Calculated properties

r2SCAN+rVV10 gives ZrBr (R-3m) an elastic shear modulus of 16.0 GPa, a Young's modulus E of 42.7 GPa, a negative ratio of transverse to axial strain of 0.33, a calculated density of 5.66 g/cm3, a bulk modulus of 37.4 GPa and a universal anisotropy index A^U of 1.8.
r2SCAN gives CaLaPd<sub>5</sub>P<sub>2</sub> (P4/mmm) an elastic shear modulus of 48.4 GPa, a Young's modulus E of 128 GPa, a negative ratio of transverse to axial strain of 0.32, a calculated density of 8.23 g/cm3, a bulk modulus of 120 GPa and a universal anisotropy index A^U of 0.25.
r2SCAN gives La<sub>10</sub>Si<sub>17</sub> (Imm2) an elastic shear modulus of 52.4 GPa, a Young's modulus E of 128 GPa, a negative ratio of transverse to axial strain of 0.22, a calculated density of 4.92 g/cm3, a bulk modulus of 77.1 GPa and a universal anisotropy index A^U of 0.26.
r2SCAN predicts that Rh4GaGe3 (R3) has an elastic shear modulus of 59.0 GPa, a Young's modulus E of 156 GPa, a negative ratio of transverse to axial strain of 0.32, a calculated density of 10.2 g/cm3, a bulk modulus of 145 GPa and a universal anisotropy index A^U of 0.33.
r2SCAN+rVV10 predicts that Ba<sub>2</sub>InZrSe<sub>5</sub> (Cmc2<sub>1</sub>) has an elastic shear modulus of 22.5 GPa, a Young's modulus E of 57.3 GPa, a negative ratio of transverse to axial strain of 0.27, a calculated density of 5.62 g/cm3, a bulk modulus of 41.4 GPa and a universal anisotropy index A^U of 0.40.
r2SCAN predicts that Y<sub>3</sub>Zn<sub>2</sub>Ga<sub>4</sub> (C2/m) has an elastic shear modulus of 56.8 GPa, a Young's modulus E of 137 GPa, a negative ratio of transverse to axial strain of 0.21, a calculated density of 6.17 g/cm3, a bulk modulus of 74.5 GPa and a universal anisotropy index A^U of 1.0.
r2SCAN gives NiIr3B3 (R-3) an elastic shear modulus of 76.8 GPa, a Young's modulus E of 210 GPa, a negative ratio of transverse to axial strain of 0.36, a calculated density of 14.5 g/cm3, a bulk modulus of 255 GPa and a universal anisotropy index A^U of 1.3.
r2SCAN predicts that Sc<sub>2</sub>PdAu (Fm-3m) has an elastic shear modulus of 36.3 GPa, a Young's modulus E of 98.9 GPa, a negative ratio of transverse to axial strain of 0.36, a calculated density of 8.76 g/cm3, a bulk modulus of 120 GPa and a universal anisotropy index A^U of 0.14.
r2SCAN+rVV10 predicts that LaYTe6 (Amm2) has an elastic shear modulus of 24.7 GPa, a Young's modulus E of 62.5 GPa, a negative ratio of transverse to axial strain of 0.27, a calculated density of 6.62 g/cm3, a bulk modulus of 40.3 GPa and a universal anisotropy index A^U of 1.8.
r2SCAN gives PtSnTe (P213) an elastic shear modulus of 60.9 GPa, a Young's modulus E of 153 GPa, a negative ratio of transverse to axial strain of 0.26, a calculated density of 10.5 g/cm3, a bulk modulus of 107 GPa and a universal anisotropy index A^U of 0.14.
r2SCAN gives KBS<sub>2</sub>O<sub>8</sub> (P4/ncc) an elastic shear modulus of 19.7 GPa, a Young's modulus E of 47.6 GPa, a negative ratio of transverse to axial strain of 0.21, a calculated density of 2.67 g/cm3, a bulk modulus of 25.5 GPa and a universal anisotropy index A^U of 0.58.
r2SCAN gives ZrPt<sub>6</sub>Cu (P4/mmm) an elastic shear modulus of 84.1 GPa, a Young's modulus E of 226 GPa, a negative ratio of transverse to axial strain of 0.34, a calculated density of 17.9 g/cm3, a bulk modulus of 240 GPa and a universal anisotropy index A^U of 0.33.
r2SCAN+rVV10 gives SrAl<sub>2</sub>Te<sub>2</sub>Se<sub>2</sub> (Cccm) an elastic shear modulus of 14.7 GPa, a Young's modulus E of 38.0 GPa, a negative ratio of transverse to axial strain of 0.29, a calculated density of 4.37 g/cm3, a bulk modulus of 29.6 GPa and a universal anisotropy index A^U of 2.8.
r2SCAN gives BaMnFeAs<sub>2</sub> (I-4m2) an elastic shear modulus of 31.5 GPa, a Young's modulus E of 79.2 GPa, a negative ratio of transverse to axial strain of 0.25, a calculated density of 5.91 g/cm3, a bulk modulus of 53.8 GPa and a universal anisotropy index A^U of 0.14.
r2SCAN gives ScMg<sub>2</sub>Sb (P4/mmm) an elastic shear modulus of 34.6 GPa, a Young's modulus E of 86.3 GPa, a negative ratio of transverse to axial strain of 0.25, a calculated density of 4.12 g/cm3, a bulk modulus of 56.5 GPa and a universal anisotropy index A^U of 0.31.
r2SCAN gives Mg<sub>2</sub>Pd<sub>4</sub>Cu<sub>3</sub> (C2/m) an elastic shear modulus of 44.7 GPa, a Young's modulus E of 121 GPa, a negative ratio of transverse to axial strain of 0.35, a calculated density of 8.70 g/cm3, a bulk modulus of 135 GPa and a universal anisotropy index A^U of 1.8.
r2SCAN+rVV10 gives C<sub>4</sub>H<sub>9</sub>ClO<sub>2</sub>S (P2<sub>1</sub>/c) an elastic shear modulus of 5.7 GPa, a Young's modulus E of 15.0 GPa, a negative ratio of transverse to axial strain of 0.31, a calculated density of 1.54 g/cm3, a bulk modulus of 12.3 GPa and a universal anisotropy index A^U of 1.7.
r2SCAN+rVV10 gives ordered BaTe<sub>0.5</sub>Se<sub>0.375</sub>S<sub>0.125</sub> (R-3m) an elastic shear modulus of 21.1 GPa, a Young's modulus E of 53.2 GPa, a negative ratio of transverse to axial strain of 0.26, a calculated density of 5.00 g/cm3, a bulk modulus of 36.7 GPa and a universal anisotropy index A^U of 1.3.
r2SCAN+rVV10 gives C20H20Cl2MnN4O2 (P-1) an elastic shear modulus of 5.7 GPa, a Young's modulus E of 15.4 GPa, a negative ratio of transverse to axial strain of 0.34, a calculated density of 1.66 g/cm3, a bulk modulus of 13.2 GPa and a universal anisotropy index A^U of 17.
r2SCAN predicts that SrMg<sub>11</sub>Pt (C2/m) has an elastic shear modulus of 20.3 GPa, a Young's modulus E of 52.6 GPa, a negative ratio of transverse to axial strain of 0.30, a calculated density of 3.05 g/cm3, a bulk modulus of 42.7 GPa and a universal anisotropy index A^U of 1.1.
r2SCAN predicts that Sc<sub>2</sub>IrAu (P4/mmm) has an elastic shear modulus of 49.3 GPa, a Young's modulus E of 132 GPa, a negative ratio of transverse to axial strain of 0.34, a calculated density of 11.1 g/cm3, a bulk modulus of 140 GPa and a universal anisotropy index A^U of 0.54.
r2SCAN gives spinel Cu2GeO4 (I41/amd) an elastic shear modulus of 55.2 GPa, a Young's modulus E of 142 GPa, a negative ratio of transverse to axial strain of 0.28, a calculated density of 5.79 g/cm3, a bulk modulus of 69.4 GPa and a universal anisotropy index A^U of 3.1.
r2SCAN predicts that LaCuMgSe<sub>3</sub> (P2<sub>1</sub>/m) has an elastic shear modulus of 31.0 GPa, a Young's modulus E of 79.1 GPa, a negative ratio of transverse to axial strain of 0.27, a calculated density of 5.58 g/cm3, a bulk modulus of 56.3 GPa and a universal anisotropy index A^U of 0.40.
r2SCAN predicts that Ti3VS6 (R-3) has an elastic shear modulus of 56.4 GPa, a Young's modulus E of 133 GPa, a negative ratio of transverse to axial strain of 0.18, a calculated density of 3.61 g/cm3, a bulk modulus of 68.8 GPa and a universal anisotropy index A^U of 0.11.